Crystal, Symmetry, System, Theory, Remark, Result
amorphous oxide with a metal composition of In:Ga:Zn = 1:3:6, -, "O atom (bonded to 2 Ga and 1 Zn; 3.17 Å from the defect) at an O vacancy (charge +2; the missing O was bonded to 1 Ga and 3 Zn; nearest metals Zn at 2.0 Å, Zn at 2.1 Å, Zn at 2.1 Å, Ga at 2.5 Å and Zn at 3.2 Å)", HSE06 on r2SCAN geometries, such values missed their lab check; a learned potential made the glass, ¹⁷O QCC (C_Q) 5.39 MHz
H2 adsorbed on amorphous HfO2 with 6.7 F per nm², -, "coverage 0.84 per nm², intact", r2SCAN+rVV10, "one small patch, and a learned potential made the glass; the surface is metastable, as it has a lower form", shortest bond length between an H atom of the adsorbate and an Hf atom of the surface 2.50 Å; largest change in H-H bond length on adsorption 0.009 Å
HfSiO4, I41/amd, Mg on Si's site, r2SCAN, this charge state isn't settled, nearest-neighbor Mg-O distance (charge state +3) 1.90 Å; magnesium displacement from the lattice site in the +3 charge state 1.80 Å; nearest-neighbor Mg-O distance (charge state +2) 1.86 Å; magnesium displacement from the lattice site in the +2 charge state 1.68 Å; nearest-neighbor Mg-O distance (charge state +1) 1.83 Å; magnesium displacement from the lattice site in the +1 charge state 1.55 Å
hexagonal niobium disilicide, P6_222, Ir_Nb, RPBE on r2SCAN geometries, not checked against measurements, heat of solution of iridium (references: bulk Ir and bulk Nb) 1.18 eV
amorphous oxide with a metal composition of In:Ga:Zn = 1:3:2, -, "O atom (bonded to 1 In, 1 Ga and 1 Zn at 1.83 to 2.24 Å), quenched sample no. 8, free of defects", r2SCAN, such values missed their lab check; a learned potential made the glass, ¹⁷O QCC (C_Q) -5.19 MHz; EFG asymmetry parameter η 0.86
V_O–H complex near the a-SiO2/1L-MoS2 interface, -, "d_int = 1.8 Å (in a-SiO2, from interface #1)", r2SCAN+rVV10, one site in one model; one charge is only metastable; the passivant doesn't stay bonded at the defect; includes a wider rearrangement of the stack; the same calculation in HSE06 missed its lab check, "E(+2/+1) − E_v, 1L-MoS2 -2.30 eV"
COOH adsorbed on Mo(110) already carrying 1.7 (CH3)3CN adsorbates per square nanometre, -, surface cell area 1.75 nm², r2SCAN+rVV10//rev-vdW-DF2, the same calculation in rev-vdW-DF2 missed its lab check on clean surfaces, "reaction energy to form it from the gases H2O, CH4 and H2 0.55 eV"
non-crystalline In-Ga oxide of metal composition In:Ga = 2:1, -, "O atom (neighbours Ga at 1.87 Å (which has 5 O), In at 2.19 Å (5 O), In at 2.19 Å (6 O)), quenched sample no. 3, free of defects, convolved with a 1 eV broadening function, energies calibrated on the observed peak of ZnO", r2SCAN with half a core hole, such values missed their lab check; a learned potential made the glass, O K-edge onset energy (σ = 0.25 Mb) 531.50 eV; absorption-weighted mean photon energy ⟨E⟩ at the O K edge from 528 to 548 eV 538.46 eV; O K-edge NEXAFS peak position (1st of 3) 533.3 eV; energy of the 2nd of 3 peaks in the O K-edge XANES 535.8 eV; photon energy at the 3rd of 3 O K-edge absorption maxima 537.5 eV
CuAu-I ordered InGaAs2, P-4m2, "S on As's site next to a vacancy of Ga, In and Ga in alternate (001) planes (the real alloy is mostly random), charge -2, atom: Ga with 1 S at 2.35 Å and 3 As at 2.46 to 2.48 Å, 2.4 Å from the defect", HSE06 ΔSCF on r2SCAN geometries, "such values missed their lab check, which had only other elements; one k-point can split like atoms by about 0.3 eV", Ga 2p core-level shift relative to the perfect crystal -0.17 eV
hexagonal gallium mononitride, -, "nearest-neighbor Ca_Ga–Fe_Ga pair, charge -1, spin 5/2, about Cs symmetry, nucleus: Ga with 4 N at 1.95 to 1.96 Å, 3.16 Å from the atom with the most spin", PBEsol on HSE06 geometries, -, C_Q(⁶⁹Ga) 1.63 MHz; N↑ − N↓ in the atom's Voronoi cell 0.012 electrons
Cl elimination from adsorbed SiCl2I2 to adsorbed SiClI2 on Si-terminated ZrSi2(021) (lattice axes c < a < b), -, -, harmonic transition-state theory on optB88-vdW//rev-vdW-DF2, "the same calculation in rev-vdW-DF2 missed its lab check on barriers; the path may rise further; only an estimate, as no saddle converged", "log10 k_fwd (s⁻¹) at 200 °C 10.9; log10 k_fwd (s⁻¹) at 300 °C 11.0; log10 k_fwd (s⁻¹) at 400 °C 11.2; log10 of the reverse rate constant in s⁻¹ at 300 °C, per site at unit coverages -1.7; log10 of the reactive sticking coefficient at 300 °C 0.0"
diffusion of the pair of substitutional Cl and a vacancy on Ni sites in bulk NiAl, -, -, PBEsol, the same calculation in r2SCAN missed its lab check, E_mig 2.79 eV
protolysis reaction NbBr5(g) + CH3CH(CH3)OH(g) → Nb(CH3CH(CH3)O)Br4(g) + HBr(g), -, -, ωB97M-V//ωB97X-D3(BJ), -, quantum tunnelling correction factor at 100 °C from the Eckart model for the highest transition state 1; quantum tunnelling correction factor at 200 °C from the Eckart model for the highest transition state 1; quantum tunnelling correction factor at 300 °C from the Eckart model for the highest transition state 1; quantum tunnelling correction factor at 400 °C from the Eckart model for the highest transition state 1
planar-constrained hexagonal h-BeO with 41.7% of the cations replaced by Mg, -, "zero stress, one Be28Mg20O48 special quasirandom structure (SQS)", r2SCAN+rVV10, -, cell volume normalised by the number of cation sites 17.74 Å^3; axial ratio c/a 1.441
clean Ge(100)-p(2×2) with buckled dimers, -, "C atom (bonded to O and 2 Co) of intact adsorbed dicobalt hexacarbonyl tert-butylacetylene, adsorbed at a surface density of 0.78 × 10¹⁴ per cm²", r2SCAN on r2SCAN+rVV10 geometries, "partly dissociated, with a bond stretched by over 18%", ground-state Bader charge of C 0.89 e
isolated Ga atom dissolved in a-SiOₓ of composition x = 1.75, -, "total cell charge +1, mean over cells of the lowest-energy site", r2SCAN, this method missed its lab check; the glass is a bond-switching model, shortest Ga–X distance (X = any atom) 2.46 Å
alpha-aluminum(III) oxide, -, "Re_Al, net spin moment: 2 μB for charge +2, 3 μB for charge +1", HSE06, such values missed their lab check, "E(q = +2, R_eq of q = +1) − E(q = +2, R_eq of q = +2) 1.09 eV; Huang–Rhys factor S for relaxation in charge state +2 from the geometry of charge state +1 13; energy of the effective phonon mode at charge +2, 1D configuration coordinate for the +2/+1 transition 75 meV; E(q = +1, R_eq of q = +2) − E(q = +1, R_eq of q = +1) 1.19 eV; Huang–Rhys factor S for relaxation in charge state +1 from the geometry of charge state +2 14; energy of the effective phonon mode at charge +1, 1D configuration coordinate for the +2/+1 transition 77 meV"
(101)-oriented alpha-cristobalite SiO2 with a silanol number of 4.9 OH/nm2 (all single silanols), -, "reaction O-Zr(NEtMe)3* + NH2 → O-Zr(NEtMe)2(NMeCHMe)* + NH3 (hydrogen abstraction by a radical; following O-H* + Zr(NEtMe)4 → O-Zr(NEtMe)3* + HNEtMe; the grafted Zr is bonded to one O and one OH of the surface), 1.63 nm² supercell", HSE06-D3(BJ)//r2SCAN+rVV10, not checked against measurements, "reaction energy with reactants and products at infinite separation -0.80 eV; reaction energy from separated reactants to separated products at the most favorable site found -0.96 eV; reaction energy ΔE from non-interacting reactants to adsorbed products, desorption not included -1.00 eV; energy change on desorption of the product molecule (adsorbed → gas) 0.20 eV"
(0001) face of ruthenium with 25% of its hcp hollows filled by oxygen in a 2×2 superstructure, -, "C atom (bonded to 3 H and O) of intact adsorbed Hf(MeCp)2Me(OMe), adsorbed at a surface density of 0.57 × 10¹⁴ per cm²", r2SCAN+rVV10, "at best metastable, as a reacted form is lower", d_min(C–H) 1.09 Å; max. C-H bond distance 1.10 Å; d(C–O) 1.41 Å; height h above the top non-H atom of the adsorbate-free slab 1.9 Å
InSb (F-43m) with Si on 1.56% of the Sb sites (2.3×10²⁰ cm⁻³), -, "periodic array of neutral dopants, at the undoped r2SCAN+rVV10 lattice, no spin-orbit coupling", TASK on r2SCAN geometries, the same calculation in HSE06 missed its lab check, "calculated E_g(doped) − E_g(undoped), taken between host-like band edges 0.002 eV"
an extra P atom in amorphous Ta36Si14N50, -, "relaxed from the largest voids, mean over sites", PBEsol on r2SCAN geometries, "the same calculation in r2SCAN missed its lab check; a learned potential made the glass; the glass settled further at some sites; an estimate, as the glass settled further at some sites; single hops understate the barrier to diffusion", E_sol at the TS of the minimum-barrier hop (vs. bulk P) 1.22 eV
ferroelectric Pca2_1 HfO2(001) film sandwiched between W(110) electrodes under short-circuit conditions, -, "8 cation planes thick, bcc W strained to fit the film, abrupt single-domain model, polarization counted from cubic fluorite, with 1/2 O removed for each outermost cation at its top interface, polarized away from the top interface", RPBE on r2SCAN+rVV10 geometries, the same calculation in HSE06 missed its lab check, electron Schottky barrier height with polarization pointing away from the interface 1.71 eV; electron Schottky barrier height with polarization pointing toward the interface 2.22 eV; Φ_p (P pointing away from the interface) 2.88 eV; hole barrier Φ_h at the interface with positive bound polarization charge 2.36 eV
alpha-quartz GeO2, P3121, "Y on Ge's site next to Y on Ge's site, charge -1, spin 1/2, about C1 symmetry, nucleus: Ge with 5 O at 1.78 to 1.93 Å, 1.81 Å from the atom with the most spin", DD-PBE0 on HSE06 geometries, this charge is never the stable one; the isotropic part lacks core polarization, isotropic hyperfine coupling A_iso of the ⁷³Ge nucleus 24.1 MHz; ⁷³Ge anisotropic hf coupling A_aniso (A∥ = A_iso + 2A_aniso) 0.37 MHz
gaseous Mn(iPr-amd), -, "name: (N,N'-diisopropylacetamidinato)manganese", G0W0@ωB97X-D3(BJ)//ωB97X-D3(BJ), not checked against measurements, "binding energy of occupied level 1, counted from the highest, with levels of like energy grouped 6.2 eV; binding energy of occupied level 2, counted from the highest, with levels of like energy grouped 7.7 eV; binding energy of occupied level 3, counted from the highest, with levels of like energy grouped 9.2 eV; binding energy of occupied level 4, counted from the highest, with levels of like energy grouped 10.1 eV; binding energy of occupied level 5, counted from the highest, with levels of like energy grouped 10.5 eV; binding energy of occupied level 6, counted from the highest, with levels of like energy grouped 10.5 eV"